Simulation summary

According to PET-OMat-S (machine-learned potential), Ag₁₂Sb₃Sn (Fmm2, #42) has a polycrystalline transverse sound velocity of 1.287 km/s and a θD from elastic constants of 160.7 K.
At the HSE06 level, CaSn₂Te₃(101̄0) (P3̄m1, #164) (slab thickness = 3.9 Å) shows a theoretical bandgap of 0.9 eV.
According to r²SCAN, a chlorine dopant on an oxygen site in fluorite O₂U (1 of 16 replaced) (remark: doubtful: the cells may be in different spin or electronic states, so their differences needn't come from the stated change) has a DOS within ~0.4 eV of EF of 0.643 states/eV per atom and a spin polarization ratio near the Fermi energy of 99.89 %.
At the HSE06 level, a neutral interstitial carbon atom in CaLa₄Te₅ (I4/m, #87) (30-atom supercell, elemental reference states) (remark: doubtful: it includes the strain energy of another functional's geometry) shows a defect formation enthalpy ΔHf of 1.2 eV.
According to r²SCAN, a neutral copper-on-lanthanum antisite in Al₄CuIr₃La₂ (C222, #21) (30-site supercell) has a DOS within ~0.4 eV of EF of 0.561 states/eV per atom.
At the MACE-MPA-0 (machine-learned potential) level, AuV₅(100) (Cmmm, #65) (slab thickness = 8.7 Å) shows a specific surface energy of 2.1 J/m².
At the PBEsol level, Co substituting for Cr in Cr2GaC MAX phase (P63/mmc) (1 in 16) shows a cell parameter a of 2.836 Å, a c-axis lattice parameter of 12.35 Å, an average distance from the impurity site to the 3 nearest atoms of 1.932 Å and a per-atom volume change ΔV/V0 of 0.069 %.
At the HSE12s level, Ag substituting for Au (next to 8 Au and 4 Mo) in MoNiAu2 (P4mm) (1 in 16) (remark: doubtful: the cells may differ in a second way, such as a distortion that only some of them made, so their differences needn't come from the stated change) shows a DOS within ~0.4 eV of EF of 0.451 states/eV per atom.
At the vdW-DF2 level, AlNbO₄ (I4₁md, #109) shows an electron band mass of 1.74 m_e.
According to LDA, a nitrogen dopant on an oxygen site (site 4 of 7) in Mg₄O₇Zn₃ (Imm2, #44) (2.86% N-doped) has a total magnetization of the cell of 1 Bohr magnetons and a max. atomic spin moment ms of 0.355 Bohr magnetons.
At the PBEsol level, a neutral Pd vacancy (site 4 of 4) in HfPd9Bi2 (P4/mmm) (24-atom cell, from the pure elements) shows a defect formation enthalpy ΔHf of 1.6 eV.
At the BEEF-vdW level, a chromium dopant on a vanadium site in CuPd₂V (Fmmm, #69) (1 of 8 replaced) (remark: doubtful: it includes the strain energy of another functional's geometry) shows a substitution energy of 0.4 eV.
At the r²SCAN+SOC level, a neutral C vacancy (next to 1 Nb, 3 Ta and 2 V) in VTa2NbC4 (I-4m2) (32-atom cell, from the pure elements) shows a defect formation enthalpy ΔHf of 0.3 eV.
According to rev-vdW-DF2, CGa₂Ti₆ (Fm3̄m, #225) (remark: doubtful: it includes the strain energy of another functional's geometry) has an E_form of -0.5 eV per atom.
According to HSE06, a lanthanum dopant on a tantalum site in A15 AuTa₃ (Pm3̄n, #223) (1 of 24 replaced) has a DOS within ~0.4 eV of EF of 0.791 states/eV per atom.
According to r²SCAN+rVV10+SOC, Pt₂SnY (P6₃/mmc, #194) has a theoretical bandgap of 0.0 eV.
At the HSE06 level, a lead dopant on a silver site in a sheet of AgAuCl₄ (1 of 6 replaced) shows a workfunction of 5.8 eV.
At the PBEsol level, a silicon dopant on an antimony site (site 3 of 4) in Al₄AsGaSb₄ (R3m, #160) (1 of 28 replaced) (remark: doubtful) shows a substitution energy of 1.0 eV.
According to r²SCAN+SOC, a cadmium dopant on a silver site in chalcopyrite AgGaSe₂ (1 of 10 replaced) has a theoretical largest energy gap near the Fermi level of 0.670 eV and a theoretical HOMO-LUMO energy gap ΔEHL of 0.000 eV. When undoped AgGaSe2 (I-42d) is measured, the band gap is 1.83 eV.
According to LDA, AlCaPdSi₂ (I4̄m2, #119) has a theoretical bandgap of 0.0 eV.
At the PET-OMat-S (machine-learned potential) level, CInNbTa(112̄0) (P6̄m2, #187) (slab thickness = 6.3 Å) shows a specific surface energy of 2.2 J/m².
According to PBEsol, a neutral palladium vacancy in GaNiPdTi (F4̄3m, #216) (32-site supercell) has a DOS within ~0.4 eV of EF of 0.786 states/eV per atom.
At the HSE06 level, Hg₃Mg₂S₆Se₄Zn₅ (C2, #5) shows an E_form of -0.8 eV per atom.
At the AM05 level, Bi₄In₈S₃Se (C222, #21) (remark: doubtful: it includes the strain energy of another functional's geometry) shows a ΔH_mix relative to In₂BiSe (I41/amd) and In₂BiS (I41/amd) of 1.362 meV/atom.